First-principles data

| crystal | space group | functional | mean atomic volume [Å3/atom] |
|---|---|---|---|
| Ga6In2N | Fm-3m | PET-OMat-S (machine-learned potential) | 20 |